Simulation summary

formula & space group & system & method & result & expt. \\
\hline
CoAu$_{2}$Cu & C2/m, monoclinic & - & PBEsol & lattice parameter a 8.652 Å; unit cell dimension b 2.741 Å; unit-cell parameter c 4.898 Å; mass density 14.99 g/cc; mean NN distance 2.656 Å; lattice angle β of the conventional cell 99.93 ° & - \\
DyFe3BC2 & P63mc & - & PBE & lattice parameter a 3.346 Å; unit-cell parameter c 16.29 Å & - \\
Sn$_{3}$Ge$_{5}$ & P3m1, trigonal & +1% uniaxial strain along [1-100] & PBE & lattice parameter a 4.336 Å; unit-cell parameter c 28.23 Å; mass density 5.232 g/cc; mean NN distance 2.596 Å; d$_{min}$(Sn–first shell) 2.659 Å; distance from Sn to its farthest first-shell neighbor 2.861 Å & - \\
LaLuO$_{3}$ & C2/m, monoclinic & +0.75% uniaxial strain along [010] & PBE & lattice parameter a 13.38 Å; unit cell dimension b 3.869 Å; unit-cell parameter c 6.412 Å; mass density 8.076 g/cc; mean NN distance 2.252 Å; d$_{min}$(Lu–first shell) 2.106 Å & - \\
SiAsCl & Ima2, orthorhombic & at 0.5 GPa & PBE+D3(BJ) & lattice parameter a 5.706 Å; unit cell dimension b 9.360 Å; unit-cell parameter c 5.778 Å; mass density 2.980 g/cc; mean NN distance 2.294 Å; d$_{min}$(Cl–first shell) 2.349 Å & - \\
Cs$_{2}$LiInI$_{6}$ & P4/mmm, tetragonal & at 2 GPa & PBEsol & lattice parameter a 5.730 Å; unit-cell parameter c 11.28 Å; mass density 5.150 g/cc; mean NN distance 3.033 Å; d$_{min}$(Li–first shell) 2.862 Å; distance from Li to its farthest first-shell neighbor 2.865 Å & - \\
rhombohedral Sb & - & at 6 GPa & PBE & lattice parameter a 4.262 Å; unit-cell parameter c 10.68 Å; mass density 7.219 g/cc; mean NN distance 2.918 Å; d$_{min}$(Sb–first shell) 2.918 Å; distance from Sb to its farthest first-shell neighbor 2.918 Å & Sb (A7, R-3m) at ambient pressure: density = 6.62 g/cm³; Sb (α, R-3m) at ambient pressure: a = 4.308, c = 11.274 Å (298 K, average of several determinations, X-ray diffraction) \\
Co$_{4}$ZrC$_{4}$ & P4$_{2}$/nmc, tetragonal & - & PBE & lattice parameter a 4.761 Å; unit-cell parameter c 7.049 Å & - \\